compound	case	method	remark	result
rutile-phase TiO2(110), bare	recoil ejection of Ti from the surface, Ti knocked outward at 0° to the surface normal, starting 1.44 Å below the highest atom, 5 Ti-O bonds to the substrate, 1.15 nm² supercell at 0 K	r2SCAN+rVV10 on r2SCAN geometries	not checked against measurements; the free atom's calculated spin isn't the real one's	rigid dissociation energy for loss of neutral Ti (no atoms relaxed) 21.15 eV
bare Si0.5Ge0.5(100), with buckled dimers (p(2×2))	recoil ejection of Si from the surface, kick along the outward normal to the Si atom, which has 3 Si-Ge and 1 Si-Si bonds to the surface and lies 1.55 Å below the highest atom, 1.22 nm² cell at 0 K	r2SCAN	not checked against measurements	rigid dissociation energy for loss of neutral Si (no atoms relaxed) 7.43 eV
rearranged form of amorphous Al2O3 with F	recoil ejection of AlF from the surface, kick along the outward normal to the group AlF as a whole with ligands that it shared with its neighbours, which has 3 Al-O and 1 F-Al bonds to the surface and whose Al lies 2.74 Å below the highest atom, 1.11 nm² cell at 0 K	r2SCAN	not checked against measurements; a learned potential made the glass	unrelaxed binding energy of AlF (cost of removal as a neutral unit, all atoms fixed) 13.23 eV
clean Al(111) surface after addition of 10.9 F/nm²	recoil ejection of AlF from the surface, whole AlF group kicked along the outward surface normal, 4 Al–F bonds to the surface, group's Al atom 1.55 Å below the topmost atom, 0.83 nm² cell, 0 K	r2SCAN	this method missed its lab check on differences between elements' cohesive energies	unrelaxed binding energy of AlF (cost of removal as a neutral unit, all atoms fixed) 7.79 eV
clean Mo(110) surface after addition of 7.2 Br/nm²	recoil ejection of MoBr from the surface, whole-group outward normal kick of MoBr (shared ligands counted), surface bonds 10 Mo-Mo + 1 Mo-Br + 2 Br-Mo, Mo depth 2.07 Å below the highest atom, 0.84 nm² cell at 0 K	RPBE on r2SCAN geometries	the same calculation in r2SCAN missed its lab check on differences between elements' cohesive energies	unrelaxed binding energy of MoBr (cost of removal as a neutral unit, all atoms fixed) 7.21 eV
reconstructed OH-terminated amorphous InGaZnO4 after addition of HCl at 0.9 per nm²	recoil ejection of InCl from the surface, whole InCl group kicked along the outward surface normal, 5 In–O bonds to the surface, group's In atom 1.94 Å below the topmost atom, 1.16 nm² cell, 0 K	PBEsol on r2SCAN geometries	not checked against measurements; a learned potential made the glass	unrelaxed binding energy of InCl (cost of removal as a neutral unit, all atoms fixed) 7.74 eV
initially bare cubic TaN(100), then modified (N replaced by 3 F: 5.2 per nm²)	recoil ejection of F from the surface, outermost F atom with 2 F-Ta bonds to the surface, recoil along the outward surface normal, 0.77 nm² cell, 0 K	RPBE on r2SCAN geometries	not checked against measurements	rigid dissociation energy for loss of neutral F (no atoms relaxed) 5.54 eV
surface-chlorinated monoclinic HfO2(-111), Cl coverage 2.3 terminal + 6.9 bridging per nm²	recoil ejection of O from the surface, O recoil at polar 50° from the outward normal, random open azimuth, O 2.20 Å below the topmost atom with 3 bonds to surface Hf atoms, 1.31 nm² slab cell, 0 K	HSE06 on r2SCAN geometries	not checked against measurements	rigid dissociation energy for loss of neutral O (no atoms relaxed) 8.88 eV
monolayer of MoS2 to which 2.9 Cl per nm² have been added	recoil ejection of Cl from the surface, topmost Cl, bonded to 1 surface Mo atom, initial velocity along the outward normal, 1.40 nm² supercell, T = 0 K	r2SCAN	not checked against measurements	rigid dissociation energy for loss of neutral Cl (no atoms relaxed) 3.19 eV
clean wurtzite ZnO(10-10) surface	recoil ejection of O from the surface, O knocked outward at 0° to the surface normal, starting 0.99 Å below the highest atom, 4 O-Zn bonds to the substrate, 1.34 nm² supercell at 0 K	HSE06 on r2SCAN geometries	not checked against measurements	rigid dissociation energy for loss of neutral O (no atoms relaxed) 6.58 eV
clean Ru(0001) surface after addition of 15.9 Cl/nm²	recoil ejection of Cl from the surface, topmost Cl, bonded to 1 surface Ru atom, initial velocity along the outward normal, 0.76 nm² supercell, T = 0 K	PBEsol on r2SCAN geometries	the same calculation in r2SCAN missed its lab check on differences between elements' cohesive energies	rigid dissociation energy for loss of neutral Cl (no atoms relaxed) 3.21 eV
bare buckled-dimer Ge(100)-p(2×2) + F (15.6 nm⁻²)	recoil ejection of F from the surface, topmost F, bonded to 1 surface Ge atom, initial velocity along the outward normal, 1.28 nm² supercell, T = 0 K	r2SCAN	this method missed its lab check on differences between elements' cohesive energies	rigid dissociation energy for loss of neutral F (no atoms relaxed) 5.03 eV